{"compound": "2×1-reconstructed Si(100) slab with both atoms of every dimer singly H-terminated", "system": "surface Si atom (bonded to H and 2 Si, and to Cl of the adsorbate; level with the adsorbate-free surface's top heavy atom) beside reacted InCl3 (inserted into a surface Si-Si bond), coverage 0.85 per nm²", "method": "r²SCAN+rVV10", "remark": "other products may be lower", "d_Si-H [angstrom]": 1.49, "bond length d(Si-Si) [angstrom]": 2.34, "distance from surface Si to the bonded Cl atom of the adsorbate [angstrom]": 2.12}